First-principles data

We ran r2SCAN on the (100) surface of BaCaCdPAs in Cmc21 (6.5 Å film) and found that its electron affinity (EA) is 2.97 eV. When the (100) surface of YAsO in Imm2 (3.9 Å film) is calculated with PBEsol, the electron affinity (EA) is 3.59 eV. When the (11-20) surface of rhombohedral Mg2Zn3STe4 in No. 160 (8.6 Å film) is calculated with MS0, the electron affinity (EA) is 3.08 eV. When the (001) surface of orthorhombic yttrium scandium oxide (YScO3) in No. 62 (5.4 Å film) is calculated with TM, the electron affinity (EA) is 2.69 eV. We ran r2SCAN on the (0001) surface of trigonal yttrium fluoride (YF3) in No. 165 (3.5 Å film) and found that its electron affinity (EA) is 1.76 eV. We ran r²SCAN+D3(BJ) on the (100) surface of orthorhombic rubidium strontium bismuth oxide (RbSr2BiO5) in No. 71 (8.5 Å film) and found that its electron affinity (EA) is 2.75 eV. We ran r2SCAN on the (010) surface of Pb4SnSe2Te3 in Imm2 (6.3 Å film) and found that its electron affinity (EA) is 3.12 eV. We ran HSE06 on the (11-20) surface of trigonal TlMnAsI6 in No. 149 (3.7 Å film) and found that its electron affinity (EA) is 4.12 eV. When the (001) surface of Sr4GaBi in C2/c (12.3 Å film) is calculated with HSE12, the electron affinity (EA) is 2.39 eV. We ran r²SCAN+D3(BJ)-ATM on the (010) surface of monoclinic Sr2ZnNBi in No. 11 (6.3 Å film) (remark: doubtful) and found that its electron affinity (EA) is 2.82 eV. We ran LDA on the (101) surface of CuAlSe2 in P42/m (4.2 Å film) and found that its electron affinity (EA) is 3.63 eV. When the (0001) surface of alpha-Ga2O3 in No. 167 (4.5 Å film) is calculated with rSCAN, the electron affinity (EA) is 3.54 eV. Experiment gives Ga2O3 (β) an electron affinity of 4 eV (bulk). We ran rVV10 on a two-dimensional crystal of monoclinic Pt2SSe3 in No. 11 (1 layer) and found that its electron affinity (EA) is 4.62 eV. When a (11-20)-cut slab of Ga3AlPSb3 (about 8 Å thick (on the ordered crystal's own axes)) is calculated with HSE06 (remark: doubtful: this k-mesh is coarse for a metal), the electron affinity (EA) is 3.73 eV. When the (100) surface of monoclinic cesium calcium manganese chloride (CsCaMnCl6) in No. 5 (3.5 Å film) is calculated with r2SCAN, the electron affinity (EA) is 5.84 eV. When the (100) surface of orthorhombic Cd2Zn3S3Se2 in No. 44 (7.9 Å film) is calculated with HSEsol+SOC, the electron affinity (EA) is 3.76 eV. When a two-dimensional crystal of monoclinic Sb2STe2 in No. 6 (1 layer) is calculated with LDA (remark: doubtful), the electron affinity (EA) is 4.81 eV. We ran HISS on the (100) surface of VAlO3 in P21/m (9.8 Å film) (remark: not the ground state) and found that its electron affinity (EA) is 3.43 eV. When the (010) surface of monoclinic strontium calcium selenide (SrCa5Se6) in No. 12 (12.6 Å film) is calculated with r2SCAN, the electron affinity (EA) is 2.43 eV. We ran PBEsol on the (010) surface of monoclinic SnGeTe2 in No. 8 (10.7 Å film) and found that its electron affinity (EA) is 4.21 eV. When a sheet of InSbSe in Pm (2 layers) is calculated with r²SCAN+rVV10 (remark: doubtful), the electron affinity (EA) is 3.66 eV. When the (0001) surface of hexagonal neptunium chloride (NpCl3) in No. 176 (6.3 Å film) is calculated with HSEsol, the electron affinity (EA) is 2.69 eV. When the (100) surface of tetragonal AlB2P2As in No. 119 (3.4 Å film) is calculated with PBEsol, the electron affinity (EA) is 3.95 eV. We ran vdW-DF3-opt2 on the (100) surface of monoclinic rubidium tin chloride (RbSnCl3) in No. 11 (22.0 Å film) and found that its electron affinity (EA) is 2.79 eV.